compound; case; functional; remark; result
a free-standing (111) film of 6 cation layers cut from polar orthorhombic (Pca21) Hf0.5Zr0.5O2; polar axis c, Hf and Zr in alternate planes, with 1 × (OH⁻ added on the positive face and H⁺ added on the negative face), doped with 1 Sr for Hf and 1 O vacancy per 45 Å² cell, dopants in the outermost cation layer at the polarization's positive face; LDA on r2SCAN+rVV10 geometries; "not checked against measurements; includes a lasting rearrangement of the host; sensitive to the arrangement of H"; dopant-induced shift in the vacuum-level step ΔE_vac (P+ surface minus P− surface) -0.96 eV
monoclinic HfO2(010) sandwiched between TiN(001) electrodes; "O atom (bonded to 1 Al at 1.84 Å and 2 Hf at 2.07 to 2.19 Å; bonded to the added Al; 2.2 Å into the monoclinic HfO2(010) from the electrode's outer plane) at Al on Ti's site (0.4 Å outside the electrode's outer plane) in a stack"; r2SCAN ΔSCF; "atoms' shifts narrowly missed their lab check; one small model of the interface; the stack has a lower, rebuilt form; the shift's zero is unsure by a few tenths of an eV"; O 1s CLS vs. the average BE 3–5.5 Å from the metal in defect-free m-HfO2(010) -0.62 eV
cubic yttrium(III) oxide; Si_Y, Y site type: 6 × O at mean 2.28 Å, spin polarization 1 μB at q = 0 and 0 μB at q = -1, metastable minimum used for q = -1; HISS + one-dimensional multiphonon theory with HSE06 coupling; "one charge is never the lowest (negative U); a lower electronic state was found; such values missed their lab check badly, and real capture can be far faster"; electron trapping cross-section at 300 K, direct multiphonon mechanism, trap charge 0 before capture 1.1e-16 cm²
gaseous Ta(NEt)H3; name: (ethylimido)trihydridotantalum; binary-encounter-Bethe (BEB) theory on G0W0 levels//ωB97X-D3(BJ); not checked against measurements; "total ionization cross section at an incident electron energy of 10 eV 0.000331 Å²; total ionization cross section at an incident electron energy of 12 eV 0.714 Å²; total ionization cross section at an incident electron energy of 15 eV 2.73 Å²; total ionization cross section at an incident electron energy of 20 eV 6.30 Å²; total ionization cross section at an incident electron energy of 30 eV 10.9 Å²; total ionization cross section at an incident electron energy of 50 eV 14.2 Å²"